We ran HSE06 + a hydrogenic model with r²SCAN's band mass on the B interstitial in 3C-silicon carbide (remark: a lower state may be missing; this method missed its lab check) and found that its (0/+1) donor level above the valence band is 2.19 eV and its (0/+1) donor level below the conduction band is 0.04 eV.
When the C interstitial in corundum (alumina) (spin-polarized, total moment 0 μB at charge state +4 and 1 μB at charge state +3, not the lowest-energy structure but a metastable one at charge state +4) is calculated with DD-r²SCAN (remark: the same atoms are lower as another defect; an unsure charge correction), the (+3/+4) transition level above the valence band is 2.84 eV and the (+3/+4) transition level below the conduction band is 7.31 eV.
We ran HSE06 hybrid DFT on a pair made of Al substituting for Hf and the H interstitial in monoclinic hafnium oxide (spin magnetic moments of 1 and 0 μB in charge states +1 and 0, respectively) (remark: the same atoms are lower as another defect; the host itself traps this carrier about as well) and found that its (0/+1) donor level above the valence band is 0.49 eV and its (0/+1) donor level below the conduction band is 5.23 eV.
We ran rev-vdW-DF2 on Nb substitutional at the Pt site of freestanding single-layer 1T-PtSe2 (remark: such values missed their lab check) and found that its (0/+1) donor level above the valence band is 0.60 eV, its (0/+1) donor level below the conduction band is 0.70 eV, its defect level ε(+1/0) with respect to the vacuum level is -5.26 eV, its (−1/0) acceptor level above the valence band is 1.51 eV, its (−1/0) acceptor level below the conduction band is -0.21 eV and its defect level ε(0/-1) with respect to the vacuum level is -4.35 eV.
When W_Se + V_Se (same atomic plane) in a free-standing 2H-WSe2 ML is calculated with r²SCAN+rVV10+SOC (remark: such values missed their lab check), the (−1/0) acceptor level above the valence band is 1.17 eV, the (−1/0) acceptor level below the conduction band is 0.24 eV and the defect level ε(0/-1) with respect to the vacuum level is -3.92 eV.
We ran DD-RSH-CAM on C substituting for Al in Al7InN8 (space group Cm) (ordered-alloy cell, site 4b, N coordination number 4, mean interatomic distance to these N atoms 1.89 Å) (remark: this method missed its lab check) and found that its (0/+1) donor level above the valence band is 3.95 eV, its (0/+1) donor level below the conduction band is 1.28 eV, its (−1/0) acceptor level above the valence band is 4.30 eV and its (−1/0) acceptor level below the conduction band is 0.92 eV.
We ran G₀W₀@r²SCAN + r²SCAN relaxation energies on As on Y's site in cubic Y2O3 (space group Ia-3) (on the 8a site with 6 O neighbours at a mean 2.28 Å) (remark: the host's gap may be too narrow; not converged with the cell's size; not checked against measurements) and found that its (0/+2) transition level above the valence band is 2.73 eV and its (−2/0) transition level above the valence band is 4.76 eV.
We ran r²SCAN+rVV10+SOC on Ge on In's site beside a vacancy of Se in free-standing monolayer InSe (remark: such values missed their lab check) and found that its (+1/+2) double donor level above the valence band is -0.72 eV, its (+1/+2) double donor level below the conduction band is 2.77 eV, its defect level ε(+2/+1) with respect to the vacuum level is -6.96 eV, its (0/+1) donor level above the valence band is 0.75 eV, its (0/+1) donor level below the conduction band is 1.30 eV and its defect level ε(+1/0) with respect to the vacuum level is -5.49 eV.
We ran HSE06 hybrid DFT on Ir substituting for Si in α-silicon nitride (Wyckoff 6c, CN = 4 (N), d_avg = 1.74 Å) (remark: spin-orbit coupling matters here, and is left out; less sure for a partly filled d or f shell; the host's gap may be too narrow) and found that its (0/+1) donor level above the valence band is 2.15 eV, its (0/+1) donor level below the conduction band is 3.98 eV, its (−1/0) acceptor level above the valence band is 3.20 eV, its (−1/0) acceptor level below the conduction band is 2.93 eV, its (−4/−3) transition level above the valence band is 4.99 eV and its (−4/−3) transition level below the conduction band is 1.14 eV.
When interstitial Au in rutile TiO2 (space group P42/mnm) is calculated with r²SCAN with HSE06 band edges (remark: a lower state may be missing; spin-orbit coupling matters here, and is left out; less sure for a partly filled d or f shell; an unsure finite-size correction; the host's gap is unsure), the (+3/+5) transition level above the valence band is 1.26 eV and the (+3/+5) transition level below the conduction band is 2.12 eV.
When a missing In atom in cubic indium oxide (ground-state configuration in each charge state) is calculated with DD-r²SCAN (remark: its two charges lie on unlike sites or axes; not checked against measurements), the (−3/0) transition level above the valence band is 2.51 eV, the ∂(ε(0/-3) − E_VBM)/∂P is 14 meV/GPa and the ∂(E_CBM − ε(0/-3))/∂P is 22 meV/GPa.
We ran DD-r²SCAN on the Hf interstitial in diamond cubic silicon (space group Fd-3m) (spin magnetic moments of 2 and 3 μB in charge states +2 and +1, respectively) (remark: the spin is unsure) and found that its (+1/+2) double donor level above the valence band is 0.29 eV and its (+1/+2) double donor level below the conduction band is 0.86 eV. When Si (Fd-3m) is measured, the defect level above the valence band is 0.32 eV (single crystal, for Hf, double donor, interstitial, DLTS) and the defect level above the valence band is 0.32 eV (for Hf, double donor, interstitial, activation energy).
We ran HSE06 hybrid DFT on a substitutional vanadium impurity in diamond (carbon) (remark: less sure for a partly filled d or f shell; the host's gap may be too narrow; this method missed its lab check) and found that its (0/+1) donor level above the valence band is 1.31 eV, its (0/+1) donor level below the conduction band is 3.99 eV, its (−1/0) acceptor level above the valence band is 3.00 eV and its (−1/0) acceptor level below the conduction band is 2.30 eV.
When Mo substituting for Ga in wurtzite gallium nitride (space group P63mc) (spin magnetic moments of 1 and 2 μB in charge states +2 and +1, respectively) is calculated with DD-r²SCAN, the (+1/+2) double donor level above the valence band is 1.37 eV and the (+1/+2) double donor level below the conduction band is 2.32 eV.
We ran HSE06 hybrid DFT on a Ga interstitial in InGaZnO4 (IGZO) (space group P2/m) (ordered cations, ground-state configuration in each charge state) (remark: the same atoms are lower as another defect; not checked against measurements) and found that its (+1/+3) transition level above the valence band is 2.80 eV, its ∂(ε(+3/+1) − E_VBM)/∂P is 6 meV/GPa and its ∂(E_CBM − ε(+3/+1))/∂P is 17 meV/GPa.
We ran G₀W₀@r²SCAN + r²SCAN relaxation energies on C substituting for Si in HfSiO4 (hafnium silicate) (space group I41/amd) (remark: the host's gap may be too narrow; not converged with the cell's size; not checked against measurements) and found that its (−2/0) transition level above the valence band is 6.10 eV.
We ran r²SCAN with HSE06 band edges on vanadium (V, which isn't a vacancy) on Si's site in Si2ON2 (space group Cmc21) (remark: less sure for a partly filled d or f shell; a charge may not be stable; the carriers may be the host's own; the host's gap may be too narrow; this method missed its lab check) and found that its (−2/−1) double acceptor level above the valence band is 6.43 eV and its (−2/−1) double acceptor level below the conduction band is 0.18 eV.
We ran HSE06 hybrid DFT on Ru substituting for Al in Al7N8Sc (space group Cm) (ordered alloy, Wyckoff position 2a, coordinated by 4 N at an average distance of 1.91 Å) (remark: less sure for a partly filled d or f shell; a charge may not be stable; the carriers may be the host's own; the host's gap may be too narrow) and found that its (+2/+3) triple donor level above the valence band is 0.05 eV and its (+2/+3) triple donor level below the conduction band is 5.33 eV.
We ran dielectric-dependent range-separated hybrid r²SCAN on H_ad on free-standing ML MoSi2N4 (remark: a shallow level, mostly set by the cell's size; depends on the cell's size; one charge is never the lowest in HSE06 (negative U); such values missed their lab check) and found that its (0/+1) donor level above the valence band is 2.16 eV, its (0/+1) donor level below the conduction band is 0.69 eV and its defect level ε(+1/0) with respect to the vacuum level is -3.87 eV.
When Hg substituting for Zr in m-zirconia (spin-polarized, total moment 1 μB at charge state +1 and 0 μB at charge state 0, not the lowest-energy structure but a metastable one at charge state +1) is calculated with r2SCAN meta-GGA (remark: this method missed its lab check), the (0/+1) donor level above the valence band is 0.47 eV and the (0/+1) donor level below the conduction band is 3.69 eV.
We ran r²SCAN+rVV10 on r²SCAN geometries on an Ru atom dissolved interstitially in amorphous Zr2Al2O7 (cell average, taking the minimum-energy configuration from each cell) (remark: not checked against measurements; a learned potential made the glass) and found that its (+3/+4) transition level above the valence band is 1.02 eV, its (+2/+3) triple donor level above the valence band is 1.81 eV, its (0/+2) transition level above the valence band is 2.46 eV and its (−1/0) acceptor level above the valence band is 3.69 eV.
We ran DD-RSH-CAM on Mo substituting for Ta in B-tantalum pentoxide (remark: less sure for a partly filled d or f shell; a charge may not be stable) and found that its (−1/0) acceptor level above the valence band is 3.85 eV, its (−1/0) acceptor level below the conduction band is 1.81 eV, its (−2/−1) double acceptor level above the valence band is 4.09 eV and its (−2/−1) double acceptor level below the conduction band is 1.57 eV.
When Ge substituting for S in greenockite (cadmium sulfide) is calculated with DD-RSH-CAM, the (+2/+4) transition level above the valence band is 1.18 eV, the (+2/+4) transition level below the conduction band is 1.63 eV, the (−1/0) acceptor level above the valence band is 2.12 eV and the (−1/0) acceptor level below the conduction band is 0.69 eV.
When vanadium substituting for Si in α-quartz silica (ground-state configuration in each charge state) is calculated with DD-r²SCAN (remark: not checked against measurements), the (−1/0) acceptor level above the valence band is 5.97 eV, the ∂(ε(0/-1) − E_VBM)/∂P is 36 meV/GPa and the ∂(E_CBM − ε(0/-1))/∂P is 93 meV/GPa.